DFT results

According to DFT (PBE), ScHfSi [No. 139] has a net magnetic moment of 0.00 μB/atom.
According to DFT (r2SCAN), YZrTaO6 [C2/c] has a net magnetic moment of 0.00 μB/atom.